Relaxed structures from a DFT study of Be on Ga's site next to C on O's site in Ga2O3 (C2/m); at a 4-fold site of Ga, 4-fold site of Ga and a 3-fold site of O

They can include metastable forms, forms that only their symmetry keeps from distorting, and reference structures, such as a clean host or a free molecule. Many lattices were held, and may come from another functional. Learned potentials proposed many of the starting structures, and made any amorphous part.

A supercell with the defect (1 Be, 1 C, 31 Ga and 47 O atoms, charge +1), relaxed in r2SCAN:
80
Lattice="-7.5171 -1.5199 5.6388 -6.1283 7.5996 -0.0022 -4.7395 -7.5996 -5.6432" pbc="T T T"
O -8.845 -3.085 -5.337
Ga -6.917 -6.096 -4.58
Ga -6.953 -3.134 -4.649
O -5.01 -6.095 -4.265
O -11.138 -1.532 -4.264
Ga -4.022 -4.578 -3.959
Ga -10.14 -3.057 -3.999
Ga -10.14 -0.018 -3.978
O -7.387 -1.658 -3.564
O -7.296 -7.61 -3.433
O -7.327 -4.603 -3.446
O -7.045 1.061 -3.208
O -9.65 -6.096 -2.17
O -9.679 -3.025 -2.218
O -3.624 -1.48 -2.203
O -9.664 0.041 -2.202
O -9.679 3.071 -2.191
C -6.684 0.625 -2.068
Ga -6.88 -1.384 -1.797
Ga -6.799 -4.488 -1.695
Ga -12.894 -3.031 -1.687
Ga -12.938 0.034 -1.659
O -11.933 -4.565 -1.357
O -5.869 -2.924 -1.416
O -11.937 -1.492 -1.392
O -11.961 1.568 -1.363
O -5.936 3.079 -1.234
Ga -10.029 -4.535 -1.077
Ga -10.027 -1.495 -1.062
Ga -10.027 -7.619 -1.02
Ga -3.969 -3.012 -1.029
Ga -3.73 -0.002 -1.005
Ga -10.031 1.556 -1.036
Be -6.825 1.887 -0.963
O -14.288 -3.103 -0.455
O -8.142 -4.531 -0.386
O -8.162 -1.486 -0.367
O -14.256 -0.015 -0.292
O -1.946 0.013 -0.346
O -8.207 4.616 -0.344
O -8.17 1.648 -0.237
O -10.198 -3.052 0.34
O -16.329 -1.53 0.337
O -4.108 -1.451 0.326
O -4.113 1.47 0.339
O -10.154 -6.142 0.421
O -10.23 0.029 0.353
O -10.274 3.082 0.355
Ga -14.43 -1.706 0.905
Ga -14.411 1.621 0.933
Ga -8.325 -2.987 1.026
Ga -8.349 0.038 1.051
Ga -8.388 3.054 1.116
Ga -8.299 6.07 1.058
O -12.535 -1.599 1.306
O -6.408 0.025 1.251
O -12.546 -4.601 1.35
O -6.43 -3.026 1.368
O -12.595 1.48 1.416
O -6.434 3.023 1.452
Ga -11.533 -3.094 1.638
Ga -5.437 -1.501 1.645
Ga -11.589 -0.054 1.629
Ga -5.404 1.513 1.709
Ga -11.601 3.027 1.652
O -8.685 -4.551 2.181
O -8.7 -1.488 2.211
O -8.718 4.579 2.214
O -8.745 1.516 2.259
O -11.255 -0.061 3.442
O -11.12 2.984 3.411
O -11.092 6.081 3.418
Ga -8.138 -1.503 3.958
Ga -8.215 1.526 4.006
Ga -14.399 3.053 3.972
O -13.347 4.549 4.243
O -7.178 0.026 4.252
Ga -11.449 4.516 4.537
Ga -11.535 1.499 4.585
O -9.579 1.464 5.272

A supercell with the defect (1 Be, 1 C, 31 Ga and 47 O atoms, charge +1), relaxed in HSE06:
80
Lattice="-7.5171 -1.5199 5.6388 -6.1283 7.5996 -0.0022 -4.7395 -7.5996 -5.6432" pbc="T T T"
O -8.843 -3.091 -5.331
Ga -6.906 -6.095 -4.574
Ga -6.947 -3.142 -4.647
O -4.998 -6.093 -4.262
O -11.128 -1.529 -4.268
Ga -4.018 -4.577 -3.958
Ga -10.143 -3.056 -4.004
Ga -10.141 -0.016 -3.976
O -7.362 -1.667 -3.57
O -7.266 -7.612 -3.432
O -7.3 -4.605 -3.442
O -7.041 1.043 -3.207
O -9.676 -6.095 -2.175
O -9.699 -3.02 -2.221
O -3.654 -1.471 -2.202
O -9.688 0.042 -2.197
O -9.707 3.074 -2.186
C -6.701 0.609 -2.069
Ga -6.895 -1.396 -1.799
Ga -6.789 -4.489 -1.692
Ga -12.89 -3.031 -1.686
Ga -12.93 0.032 -1.657
O -11.937 -4.562 -1.355
O -5.878 -2.922 -1.409
O -11.942 -1.495 -1.388
O -11.967 1.566 -1.354
O -5.945 3.072 -1.233
Ga -10.032 -4.529 -1.088
Ga -10.033 -1.493 -1.059
Ga -10.028 -7.619 -1.022
Ga -3.972 -3.006 -1.028
Ga -3.714 0.001 -1.004
Ga -10.038 1.56 -1.031
Be -6.838 1.879 -0.964
O -14.291 -3.096 -0.467
O -8.147 -4.531 -0.401
O -8.173 -1.487 -0.37
O -1.94 0.017 -0.353
O -8.21 4.626 -0.357
O -14.258 -0.014 -0.305
O -8.18 1.655 -0.23
O -16.326 -1.532 0.344
O -4.104 -1.445 0.334
O -4.105 1.469 0.35
O -10.147 -6.146 0.433
O -10.197 -3.055 0.352
O -10.233 0.031 0.371
O -10.276 3.087 0.369
Ga -14.428 -1.711 0.901
Ga -14.408 1.633 0.917
Ga -8.326 -2.983 1.031
Ga -8.352 0.041 1.061
Ga -8.386 3.051 1.122
Ga -8.289 6.068 1.058
O -6.406 0.026 1.249
O -12.534 -4.603 1.348
O -12.531 -1.596 1.299
O -6.428 -3.025 1.363
O -12.597 1.481 1.408
O -6.425 3.024 1.445
Ga -11.541 -3.09 1.637
Ga -5.443 -1.501 1.637
Ga -11.601 -0.051 1.635
Ga -5.409 1.513 1.703
Ga -11.61 3.028 1.652
O -8.662 -4.551 2.181
O -8.675 -1.486 2.218
O -8.688 4.578 2.213
O -8.72 1.518 2.27
O -11.272 -0.062 3.446
O -11.145 2.98 3.41
O -11.119 6.081 3.413
Ga -8.123 -1.504 3.963
Ga -8.207 1.526 4.015
Ga -14.394 3.049 3.972
O -13.35 4.545 4.246
O -7.181 0.026 4.265
Ga -11.451 4.514 4.532
Ga -11.544 1.496 4.589
O -9.575 1.468 5.271

A supercell with the defect (1 Be, 1 C, 31 Ga and 47 O atoms, charge +1), relaxed in PBEsol:
80
Lattice="-7.5171 -1.5199 5.6388 -6.1283 7.5996 -0.0022 -4.7395 -7.5996 -5.6432" pbc="T T T"
O -8.844 -3.082 -5.338
Ga -6.916 -6.096 -4.577
Ga -6.953 -3.133 -4.642
O -5.008 -6.095 -4.266
O -11.137 -1.534 -4.266
Ga -4.022 -4.579 -3.957
Ga -10.143 -3.059 -4.003
Ga -10.144 -0.02 -3.977
O -7.391 -1.656 -3.561
O -7.301 -7.611 -3.433
O -7.335 -4.603 -3.445
O -7.031 1.062 -3.201
O -9.645 -6.097 -2.17
O -9.676 -3.026 -2.222
O -3.62 -1.482 -2.204
O -9.658 0.04 -2.203
O -9.675 3.069 -2.19
C -6.675 0.628 -2.06
Ga -6.869 -1.379 -1.795
Ga -6.797 -4.489 -1.697
Ga -12.893 -3.03 -1.689
Ga -12.938 0.033 -1.661
O -11.936 -4.565 -1.359
O -5.871 -2.926 -1.415
O -11.938 -1.493 -1.395
O -11.964 1.566 -1.362
O -5.932 3.088 -1.237
Ga -10.03 -4.534 -1.083
Ga -10.025 -1.496 -1.068
Ga -10.029 -7.619 -1.021
Ga -3.97 -3.014 -1.033
Ga -3.734 -0.003 -1.01
Ga -10.034 1.555 -1.04
Be -6.809 1.883 -0.934
O -14.288 -3.103 -0.456
O -8.143 -4.53 -0.388
O -8.162 -1.485 -0.366
O -14.256 -0.016 -0.292
O -1.948 0.014 -0.346
O -8.209 4.614 -0.345
O -8.174 1.645 -0.23
O -10.198 -3.053 0.337
O -16.33 -1.53 0.337
O -4.109 -1.452 0.325
O -4.115 1.472 0.338
O -10.154 -6.144 0.421
O -10.233 0.028 0.351
O -10.278 3.08 0.355
Ga -14.43 -1.708 0.905
Ga -14.41 1.624 0.932
Ga -8.325 -2.985 1.028
Ga -8.352 0.038 1.056
Ga -8.394 3.051 1.122
Ga -8.298 6.069 1.058
O -6.406 0.026 1.243
O -12.532 -1.599 1.304
O -12.543 -4.602 1.35
O -6.429 -3.025 1.369
O -12.595 1.48 1.42
O -6.434 3.019 1.445
Ga -11.533 -3.094 1.637
Ga -5.44 -1.5 1.644
Ga -11.59 -0.054 1.627
Ga -5.404 1.511 1.712
Ga -11.603 3.028 1.653
O -8.692 -4.55 2.181
O -8.709 -1.487 2.212
O -8.724 4.579 2.213
O -8.756 1.515 2.264
O -11.257 -0.061 3.441
O -11.11 2.985 3.409
O -11.09 6.083 3.417
Ga -8.138 -1.502 3.957
Ga -8.217 1.527 4.008
Ga -14.4 3.055 3.97
O -7.181 0.027 4.249
O -13.35 4.551 4.242
Ga -11.451 4.517 4.532
Ga -11.536 1.501 4.582
O -9.58 1.466 5.275

A supercell with the defect (1 Be, 1 C, 31 Ga and 47 O atoms, charge +1), relaxed in RPBE:
80
Lattice="-7.5171 -1.5199 5.6388 -6.1283 7.5996 -0.0022 -4.7395 -7.5996 -5.6432" pbc="T T T"
Ga -6.939 -6.095 -4.577
Ga -6.965 -3.123 -4.635
O -5.026 -6.099 -4.263
O -11.155 -1.538 -4.257
Ga -4.027 -4.584 -3.959
Ga -10.14 -3.06 -4.003
Ga -10.15 -0.023 -3.981
O -7.432 -1.646 -3.542
O -7.361 -7.609 -3.427
O -7.39 -4.601 -3.443
O -7.034 1.091 -3.171
O -9.595 -6.1 -2.172
O -9.634 -3.032 -2.23
O -3.575 -1.489 -2.215
O -9.609 0.039 -2.222
O -9.612 3.064 -2.209
C -6.631 0.641 -2.043
Ga -6.846 -1.363 -1.79
Ga -6.809 -4.486 -1.702
Ga -12.898 -3.028 -1.693
Ga -12.949 0.037 -1.662
O -11.932 -4.568 -1.369
O -5.859 -2.928 -1.43
O -11.931 -1.489 -1.411
O -11.954 1.569 -1.384
O -5.923 3.094 -1.249
Ga -10.021 -4.54 -1.083
Ga -10.01 -1.497 -1.085
Ga -10.014 1.551 -1.062
Ga -10.025 -7.619 -1.025
Ga -3.96 -3.022 -1.047
Ga -3.756 -0.004 -1.024
Be -6.775 1.886 -0.921
O -8.131 -4.533 -0.37
O -14.277 -3.105 -0.44
O -8.14 -1.482 -0.363
O -14.247 -0.017 -0.27
O -1.957 0.012 -0.341
O -8.203 4.61 -0.331
O -8.147 1.64 -0.242
O -10.205 -3.05 0.32
O -16.34 -1.526 0.331
O -4.132 -1.455 0.307
O -10.236 0.028 0.325
O -4.142 1.473 0.318
O -10.283 3.072 0.332
O -4.115 4.527 0.294
O -10.165 -6.146 0.412
Ga -14.438 -1.7 0.923
Ga -8.331 -2.988 1.031
Ga -14.42 1.612 0.963
Ga -8.355 0.036 1.053
Ga -8.402 3.053 1.119
Ga -8.32 6.072 1.064
O -12.535 -1.603 1.316
O -6.411 0.025 1.254
O -12.555 -4.604 1.359
O -6.435 -3.027 1.384
O -12.597 1.481 1.438
O -6.444 3.017 1.458
Ga -11.525 -3.1 1.634
Ga -11.578 -0.056 1.617
Ga -11.591 3.027 1.65
Ga -5.435 -1.502 1.653
Ga -5.4 1.51 1.721
O -8.745 -4.551 2.188
O -8.764 -1.489 2.211
O -8.78 4.578 2.22
O -8.807 1.512 2.258
O -11.211 -0.057 3.426
O -11.06 2.992 3.399
O -11.039 6.085 3.415
Ga -8.158 -1.501 3.95
Ga -8.23 1.528 3.996
Ga -14.411 3.057 3.968
O -7.178 0.028 4.223
O -13.348 4.556 4.229
Ga -11.443 4.52 4.526
Ga -11.524 1.506 4.564
O -9.58 1.463 5.278
